Calculated properties

Within HISS, the (010) surface of alpha-Rb2Te [Pnma, no. 62] (film 5.5 angstroms in thickness) is found to have an ionization energy of 3.1 eV. In the lab, Rb2Te (phase not stated) shows an ionisation energy of 3.7 eV (photoemission threshold).
The (110) surface of cubic ZrNH [F-43m, no. 216] (film 7.0 angstroms in thickness) was studied in r2SCAN, where its ionization energy equals 4.5 eV.
The (100) surface of tetragonal KNa2CrO4 [I-42m, no. 121] (film 11.5 angstroms in thickness) was studied in HISS, where its ionization energy equals 6.5 eV.
Within LDA, the (110) surface of triclinic CsSnS3 [P-1, no. 2] (film 14.4 angstroms in thickness) is found to have an ionization energy of 5.4 eV.
The (100) surface of orthorhombic Ca2CdSb2 [Pnma, no. 62] (film 10.7 angstroms in thickness) was studied in AM05, where its ionization energy equals 2.8 eV.
Within PBEsol, the (100) surface of monoclinic K2SnBr4 [C2/m, no. 12] (film 12.4 angstroms in thickness) is found to have an ionization energy of 6.1 eV.
A sheet of TiBr2 was studied in HISS, where its ionization energy equals 4.9 eV.
Within SCAN+rVV10, the (010) surface of orthorhombic Ca2ZrO4 [Pbam, no. 55] (film 9.8 angstroms in thickness) is found to have an ionization energy of 5.3 eV.
Within HSE06, the (010) surface of monoclinic LuBiO4 [C2/c, no. 15] (film 16.4 angstroms in thickness) is found to have an ionization energy of 8.3 eV.
Within HSE06, the (100) surface of Ca2SnTe3 [Immm] (8.9 Å film) is found to have an ionization energy of 4.1 eV.
Within PBEsol, the (11-20) surface of rhombohedral K4NaAt5 [R-3m, no. 166] (film 7.5 angstroms in thickness) is found to have an ionization energy of 5.0 eV.
Within HSE06, the (100) surface of tetragonal GaAl4N5 [I-4, no. 82] (film 10.4 angstroms in thickness) is found to have an ionization energy of 6.5 eV.
The (100) surface of monoclinic Ga4AlN3P2 [C2, no. 5] (film 15.4 angstroms in thickness) was studied in PBEsol, where its ionization energy equals 5.4 eV.
Within PBEsol, a freestanding sheet of Sb2Te3 is found to have an ionization energy of 5.0 eV.
Te substituting for P in a sheet of RhPCl2 (1 in 9) was studied in MS1 (remark: doubtful), where its ionization energy equals 5.7 eV.
A freestanding sheet of monoclinic Hf5SSe8Te [Cm, no. 8] (1-layer) was studied in vdW-DF-cx, where its ionization energy equals 5.5 eV.
Within rVV10, a sheet of Nb2Sn3S6Se4 [Cm] (1 layer) is found to have an ionization energy of 5.8 eV.
Within r2SCAN, the (100) surface of tetragonal InAl2P2Sb [I-4m2, no. 119] (film 4.1 angstroms in thickness) is found to have an ionization energy of 5.2 eV.
The (110) surface of InGaBi2 [I-42d] (9.2 Å film) was studied in r2SCAN+rVV10, where its ionization energy equals 4.3 eV.
The (010) surface of orthorhombic Rb2LiVS4 [Fddd, no. 70] (film 16.3 angstroms in thickness) was studied in LDA, where its ionization energy equals 5.0 eV.
The (010) surface of KCNSe [P21/c] (7.5 Å film) was studied in LDA, where its ionization energy equals 5.7 eV.
Within optB88-vdW, the (11-20) surface of trigonal NaLi2LaP2 [P-3m1, no. 164] (film 8.6 angstroms in thickness) is found to have an ionization energy of 3.7 eV.
Within PBEsol, the (100) surface of tetragonal Li2RaSiS4 [I-42m, no. 121] (film 16.5 angstroms in thickness) is found to have an ionization energy of 5.9 eV.
The (0001) surface of rhombohedral NdOF [R-3m] (6.5 Å film) was studied in HISS, where its ionization energy equals 7.3 eV.
The (11-20) surface of trigonal RbLiPdF6 [P312, no. 149] (film 10.5 angstroms in thickness) was studied in WC, where its ionization energy equals 7.4 eV.
The (110) surface of cubic RbK2P [Fm-3m, no. 225] (film 16.8 angstroms in thickness) was studied in LDA, where its ionization energy equals 2.7 eV.
The (11-20) surface of rhombohedral InAl4P4As [R3m, no. 160] (film 5.9 angstroms in thickness) was studied in HLE16, where its ionization energy equals 6.7 eV.
The (010) surface of InAlTe3 [P21/c] (8.1 Å film) was studied in HSE12+SOC, where its ionization energy equals 6.0 eV.
The (010) surface of orthorhombic BeGeN2 [Pna21, no. 33] (film 11.8 angstroms in thickness) was studied in r2SCAN+rVV10, where its ionization energy equals 6.3 eV.
A neutral H vacancy (site 4 of 4) in a sheet of CuC3NH4I (40-atom cell) was studied in HISS, where its ionization energy equals 5.5 eV.
The (110) surface of orthorhombic SrScCuTe3 [Cmcm, no. 63] (film 4.0 angstroms in thickness) was studied in PBEsol, where its ionization energy equals 4.7 eV.
The (10-10) surface of trigonal Pb5CdS6 [P-3m1, no. 164] (film 3.6 angstroms in thickness) was studied in LDA, where its ionization energy equals 4.8 eV.